formula & case & method & remark & result \\
\hline
cluster of 3 Ag atoms on α-cristobalite SiO2(101) with 4.9 surface F per nm² & lowest-energy isomer identified, without surface reaction & rev-vdW-DF2 & the same calculation in r2SCAN+rVV10 missed its lab check & E_b/n relative to isolated adatoms (positive = attractive) 0.85 eV; dissociation energy for loss of one atom as an isolated adatom 0.81 eV; energy per atom relative to the bulk metal 1.76 eV; average energy per atom needed to remove all atoms of the cluster from the surface to vacuum as free atoms 1.00 eV \\
2-atom W cluster on bare Ti-terminated TiN(111) & lowest-energy isomer identified, without surface reaction & RPBE & the same calculation in r2SCAN+rVV10 missed its lab check; the program warned about an electronic state; the slab's magnetism may be an artefact & E_b/n relative to isolated adatoms (positive = attractive) 0.80 eV; dissociation energy for loss of one atom as an isolated adatom 1.61 eV; energy per atom relative to the bulk metal 1.76 eV; average energy per atom needed to remove all atoms of the cluster from the surface to vacuum as free atoms 5.90 eV \\
3-atom Al nanocluster on the Si(100)-(2×1) surface whose dimer atoms are each terminated by one H & lowest-energy structure found, surface reactions included & DFT-PBEsol & the same calculation in r2SCAN+rVV10 missed its lab check; it reacts with the surface, and a lower structure may well be missing & E_b/n relative to isolated adatoms (positive = attractive) 0.81 eV; energy per atom relative to the bulk metal 1.23 eV; average energy per atom needed to remove all atoms of the cluster from the surface to vacuum as free atoms 2.58 eV \\